At the rev-vdW-DF2 level, SiOC(CH3)(CHC(CH3)(O)) adsorbed on Ni/Si-terminated NiSi(010) (axes b < a < c) (remark: some starts fell apart, so it may be short-lived) shows an intra-adsorbate O–Si bond length of 1.70 Å.
At the rev-vdW-DF2 level, SiH2OCH(CH2N(CH3)2)(CH3) adsorbed on Ni-terminated δ-Ni2Si(100) (axes b < a < c) shows an intra-adsorbate O–Si bond length of 1.67 Å and a maximum Si-H bond length within the adsorbate of 1.72 Å.